First-principles data

1. Mo1 S4 V1 (Pmma): DFT (LDA) (remark: doubtful) DOS within ~0.4 eV of E_F 0.448 states/eV per atom
2. ZnSiN₂ (zinc silicon nitride) (P3m1), (112̄0) face, thickness t = 6.2 Å: DFT (LDA) calculated VBM–CBM gap 1.27 eV
3. Re1 Si1 Ti1(101̄0) slab (P6̄2m), thickness t = 19.5 Å: DFT (r2SCAN) (remark: doubtful: it includes the strain energy of another functional's geometry) surface energy γ 2.98 J/m2
4. zinc-blende gallium arsenide(110) slab, thickness t = 8.0 Å: HSE03 E_vac − E_VBM 5.27 eV; vs experiment: ionisation energy 5.5 eV (zinc blende, single crystal, (110) face, cleaved in UHV)
5. TaNbAsP (Imm2), (100) surface, 10.2 Å film: DFT (LDA) DOS within ~0.2 eV of E_F 0.503 states/eV per atom
6. Al8 Cu4 Y1 (Immm), neutral Y-on-Al antisite (14-fold site), 26-atom supercell, referenced to the pure elements: DFT-PBE (remark: doubtful: it includes the strain energy of another functional's geometry) E_f 1.18 eV
7. C1 Ge3 (P3m1), neutral vacancy on the Ge sublattice (site 2 of 6), germanium-rich, 32 atoms/cell: DFT-PBEsol (remark: doubtful: it includes the strain energy of another functional's geometry) E_f 0.23 eV
8. YNbO₄ (yttrium niobate) (P2/c), neutral vacancy on the Y sublattice, 24-atom supercell, referenced to the pure elements: DFT (r2SCAN) (remark: doubtful: it includes the strain energy of another functional's geometry) E_f 15.63 eV